Computed values

A neutral Te vacancy (site 5 of 6) in Mo3 S2 Te6 W1 in Cm (24-atom cell) was studied in rVV10 (remark: doubtful), where its net spin moment of the cell equals 0.222 μB and its largest spin moment on one atom equals 0.086 μB.

Within r2SCAN+D3(BJ)+SOC, neutral N in an interstitial position in Pd9Au2Zn intermetallic in P4/mmm (24-atom cell) (remark: doubtful) is found to have a density of states within about 0.4 eV of the Fermi level of 0.800 states/eV per atom.

Within r2SCAN, the (0 1 0) surface of Ni3Cu7 intermetallic in C2/m (7.1 Å film) is found to have a mean distance to the nearest neighbour of 2.444 Å, a distance between the film's outermost nuclei of 5.300 Å and a shortest distance between two atoms of 2.408 Å.

Within PBEsol, tungsten silicide (W3Si4) in I4/mmm is found to have a volume of 14 Å³ per atom.

A substitutional S impurity at the N site in zirconium titanium molybdenum nitride (Zr2TiMo3N6) in P312 (1 in 18) was studied in LDA (remark: doubtful: the cells may differ in a second way, such as a distortion that only some of them made, so their differences needn't come from the stated change), where its density of states within about 0.4 eV of the Fermi level equals 0.352 states/eV per atom.

A substitutional As impurity at the Ti site in hexagonal ZnTiO3 (1 in 8) was studied in PBEsol, where its substitution energy equals 6.7 eV.

Within MACE-MPA-0 (machine-learned potential), Ir3Rh intermetallic in I4/mmm is found to have a volume of 14 Å³ per atom.

Ag2 Nb3 Se6 Te1 in Amm2 was studied in MACE-MPA-0 (machine-learned potential), where its volume equals 23 Å³ per atom.

The (1 1 0) surface of PdAu8 intermetallic in I4/mmm (12.2 Å film) was studied in HSE06 (remark: doubtful), where its density of states within about 0.2 eV of the Fermi level equals 0.206 states/eV per atom.

A (0001) film of MgGa2 (about 10 Å thick, with Al for the outermost Ga) was studied in rVV10, where its calculated band gap equals 0.0 eV.

The (0 1 0) surface of lutetium yttrium oxide (LuYO4) in Cm (5.4 Å film) was studied in HSEsol+SOC, where its calculated band gap equals 3.5 eV.

A substitutional Se impurity at the S site (site 1 of 3) in a sheet of Ga2 In2 S3 Te3 (1 in 6) was studied in PBEsol (remark: doubtful), where its work function equals 4.9 eV.

Neutral antisite Co on the Sn sublattice (6-fold site) in CoAg2CuSn4 intermetallic in P2/m (32-atom cell, from the pure elements) was studied in PET-OMat-S (machine-learned potential), where its defect formation energy equals 1.9 eV.

Within r2SCAN, the (11-20) surface of vanadium indium aluminum carbide (V4InAlC2) in P-6m2 (4.4 Å film) is found to have a work function of 4.2 eV.

The (11-20) surface of scandium indium gallium nitride (Sc4InGaN2) in P-6m2 (4.8 Å film) was studied in HISS, where its calculated band gap equals 0.0 eV.

The (1 0 0) surface of yttrium iron arsenide (YFe4As2) in P4_2/mnm (7.1 Å film) was studied in PBEsol, where its mean distance to the nearest neighbour equals 2.387 Å, its distance between the film's outermost nuclei equals 6.827 Å and its shortest distance between two atoms equals 2.265 Å.

Ga2 In2 P1 Sb3 in R-3m was studied in PBEsol, where its elastic constant C33 equals 89.49 GPa, its elastic constant C44 equals 32.58 GPa, its Poisson's ratio (Hill average) equals 0.324, its longitudinal speed of sound in a polycrystal equals 3.820 km/s, its transverse speed of sound in a polycrystal equals 1.949 km/s and its elastic Debye temperature equals 227.0 K.

Within vdW-DF-cx, the (1 1 0) surface of RuPt intermetallic in P4/mmm (5.7 Å film) is found to have a work function of 5.3 eV.

Within HSE06, Br1 Cs2 I3 Sn1 in Immm is found to have a volume of 51 Å³ per atom.

HfZr2S2Te4 in Cm was studied in rev-vdW-DF2, where its volume equals 28 Å³ per atom.

Within r2SCAN, a (111)-oriented film of TiAl3 intermetallic (about 11 Å thick, with Pt for the outermost Al) is found to have a calculated band gap of 0.0 eV.

In the lab, undoped MgSiO3 (enstatite, Pbca) shows a band gap of 8.8 eV (300 K, normal-incidence specular reflectance). A substitutional Br impurity at the O site in akimotoite (MgSiO3) in R-3 (4.17% Br) was studied in r2SCAN+D3(BJ), where its calculated widest gap near the Fermi level equals 3.947 eV and its calculated gap between filled and empty levels equals 1.319 eV.

Mg5Bi in R32 was studied in r2SCAN, where its energy of formation equals 0.0 eV per atom.

Within r2SCAN, Rb3PoH in R-3m is found to have a lattice constant a of 8.042 Å and a lattice constant c of 9.851 Å.